{"compound": "Pt(100)/1L PtTe2 contact", "method": "r2SCAN+rVV10", "remark": "the sheet didn't stay whole", "Wad (unrelaxed) [J/m^2]": 2.16, "interlayer distance [Å]": 2.23, "WF of the contact [eV]": 5.80, "sheet-induced vacuum level shift [eV]": -1.06}